| compound | symmetry | case | method | remark | result |
|---|---|---|---|---|---|
| Ba₂AuN | R-3m, rhombohedral | - | r2SCAN + SOC | The undoped crystal's own electrons and holes change the coefficient by 10 μV/K or more up to 10¹⁸ per cm³ at 600 K and up to 10¹⁹ at 900 K, and the second set's often at heavier doping and lower temperature too. Those values, of which some even have their sign reversed, hang on the gap, and on giving electrons and holes the same relaxation time. r2SCAN usually makes a gap too narrow. HSE06 gives these bands a gap of 0.93 eV | undoped conductivity over relaxation time (600 K) 0.033 ×10¹⁸ per Ω m s; undoped conductivity over relaxation time (900 K) 0.47 ×10¹⁸ per Ω m s |
| SrYAgTe<sub>2</sub>Se | #63 | at 300 K | r2SCAN+rVV10 | - | median free path (heat carriers) 22 nm; median speed (heat carriers) 1.8 km/s; median lifetime (heat carriers) 11 ps |
| molybdomenite (PbSeO<sub>3</sub>) | - | - | r2SCAN | without LO-TO splitting | highest zone-center phonon frequency 793 cm-1 |
| Cs4Pa3O10 | I4/mmm | at 600 K | r2SCAN | metallic, and in good metals electrons carry most of the heat; the lattice part leaves out scattering by electrons, so may be too high | lattice thermal conductivity (a) 2.2 W/(m K); lattice thermal conductivity (b) 2.2 W/(m K); lattice thermal conductivity (c) 0.67 W/(m K) |
| B<sub>2</sub>S<sub>2</sub>O<sub>9</sub> | #5 | at 600 K | r2SCAN+rVV10 | - | median free path (heat carriers) 7.1 nm; median speed (heat carriers) 3.4 km/s; median lifetime (heat carriers) 2.1 ps |
| Lu<sub>2</sub>O<sub>2</sub>S | #164 | - | r2SCAN | - | highest phonon frequency 561 cm-1; highest longitudinal phonon frequency at gamma 558 cm-1; mean phonon frequency 279 cm-1; Debye temperature of the mean phonon frequency 534 K; widest phonon gap 0 cm-1; zero point energy 51.8 meV/atom |
| Ca<sub>3</sub>Ni<sub>2</sub>Ga<sub>2</sub> | #57 | - | r2SCAN | - | volume 20.9 Å³/atom |
| CaLu<sub>2</sub>O<sub>4</sub> | #227 | mobile holes (h⁺) | r2SCAN + SOC | The holes are so heavy that they may hop rather than move in bands, which the calculation assumes | highest power factor over relaxation time (300 K) 10 ×10¹⁰ W/(m K² s); highest power factor over relaxation time (600 K) 15 ×10¹⁰ W/(m K² s); highest power factor over relaxation time (900 K) 16 ×10¹⁰ W/(m K² s) |
| SnSiSe4 | P-42c | holes | r2SCAN + SOC | The undoped crystal's own electrons and holes change the coefficient by 10 μV/K or more up to 10¹⁸ per cm³ at 600 K and up to 10¹⁹ at 900 K, and the second set's often at heavier doping and lower temperature too. Those values, of which some even have their sign reversed, hang on the gap, and on giving electrons and holes the same relaxation time. r2SCAN usually makes a gap too narrow. HSE06 gives these bands a gap of 1.21 eV | Seebeck coefficient at 600 K (doping 1e+18 per cm³) 645 μV/K; Seebeck coefficient at 600 K (doping 1e+19 per cm³) 551 μV/K; Seebeck coefficient at 600 K (doping 1e+20 per cm³) 354 μV/K; Seebeck coefficient at 600 K (doping 1e+21 per cm³) 158 μV/K |
| Zn<sub>3</sub>CrN<sub>4</sub> | #31 | - | r2SCAN | - | static dielectric constant 17.0 |
| Sn2Sb2Se5 | P-3m1 | - | r2SCAN+rVV10 | - | rms displacement at 298 K (Sn, c) 0.147 Å; rms displacement at 298 K (Sn, perpendicular to c) 0.112 Å; rms displacement at 298 K (Sb, c) 0.157 Å; rms displacement at 298 K (Sb, perpendicular to c) 0.128 Å; rms displacement at 298 K (Se, c) 0.130 Å; rms displacement at 298 K (Se, perpendicular to c) 0.103 Å |
| BaNi2P2 | I4/mmm | - | r2SCAN | - | resistivity rise at 300 K 0.37 % per K; resistivity at 77 K 5.5 μΩ cm; resistivity of 8nm wire along best of three axes at 300 K 34 μΩ cm; current weighted mean free path at 300 K 3.5 nm; Drude lifetime at 300 K 5.9 fs; electronic thermal conductivity by Wiedemann Franz at 300 K 22 W/(m K) |
| YZr2N3 | I4/mmm | - | r2SCAN | - | electron phonon coupling lambda 0.70; three lowest branches share of lambda 30 %; superconducting temperature 8.2 K; superconducting temperature anisotropic 8.4 K; superconducting temperature by McMillan's formula 9.1 K; superconducting temperature by Allen and Dynes formula 9.4 K |
| Ba<sub>3</sub>Ir<sub>2</sub>H<sub>12</sub> | #164 | mobile holes (h⁺) | HSE06 + SOC | The holes are so heavy that they may hop rather than move in bands, which the calculation assumes | Seebeck coefficient at 900 K (doping 1e+18 per cm³) 849 μV/K; Seebeck coefficient at 900 K (doping 1e+19 per cm³) 651 μV/K; Seebeck coefficient at 900 K (doping 1e+20 per cm³) 452 μV/K; Seebeck coefficient at 900 K (doping 1e+21 per cm³) 251 μV/K |
| Zr5Te4 | I4/m | Te 3d5/2 core level | HSE06 | - | binding energy from the Fermi level 570.15 eV |
| ordered Hf<sub>0.5</sub>Zr<sub>0.5</sub>N | #194 | - | r2SCAN | - | vibrational free energy (50 K) 65 meV/atom; vibrational free energy (100 K) 64 meV/atom; vibrational free energy (200 K) 56 meV/atom; vibrational free energy (298 K) 40 meV/atom; vibrational free energy (600 K) -45 meV/atom; vibrational free energy (1000 K) -214 meV/atom |
| KGeH | #11 | - | r2SCAN+rVV10 | - | mean on site force constant (K) 33 N/m; mean on site force constant (Ge) 144 N/m; mean on site force constant (H) 81 N/m |
| SrSi<sub>7</sub>P<sub>10</sub> | #1 | - | r2SCAN | signs depend on the cell's orientation | ions' part of the Pockels coefficient (r11) 1.04 pm/V; ions' part of the Pockels coefficient (r32) 0.10 pm/V; ions' part of the Pockels coefficient (r43) -0.40 pm/V; ions' part of the Pockels coefficient (r13) 0.06 pm/V; ions' part of the Pockels coefficient (r51) 0.04 pm/V; ions' part of the Pockels coefficient (r62) -0.01 pm/V |
| Sr<sub>2</sub>FeN<sub>2</sub> | #2 | - | r2SCAN | - | volume 18.5 Å³/atom |
| Ga<sub>5</sub>P<sub>3</sub>Se<sub>2</sub>S | #25 | at 300 K | r2SCAN | - | median speed (heat carriers along the worst direction) 1.7 km/s; median lifetime (heat carriers along the worst direction) 68 ps |
| ordered CaTiGe<sub>0.25</sub>Si<sub>0.75</sub>O<sub>5</sub> | #1 | - | r2SCAN | signs depend on the cell's orientation | piezoelectric stress coefficient (e31) -0.08 C/m²; piezoelectric stress coefficient (e32) 0.01 C/m²; piezoelectric stress coefficient (e33) 0.02 C/m²; piezoelectric stress coefficient (e34) 0.00 C/m²; piezoelectric stress coefficient (e35) -0.01 C/m²; piezoelectric stress coefficient (e36) 0.01 C/m² |
| BaCrSn<sub>2</sub>F<sub>8</sub> | #2 | - | r2SCAN+U+rVV10 | - | formation energy -2.95 eV/atom |
| BiFeSe | Pbca | - | r2SCAN | - | vibrational free energy (50 K) 22 meV/atom; vibrational free energy (100 K) 16 meV/atom; vibrational free energy (200 K) -10 meV/atom; vibrational free energy (298 K) -48 meV/atom; vibrational free energy (600 K) -207 meV/atom; vibrational free energy (1000 K) -478 meV/atom |
| Zn<sub>2</sub>MnAl<sub>3</sub>S<sub>8</sub> | #166 | at 600 K | r2SCAN | - | frequency below which heat is carried (50%) 60 cm-1; frequency below which heat is carried (90%) 174 cm-1 |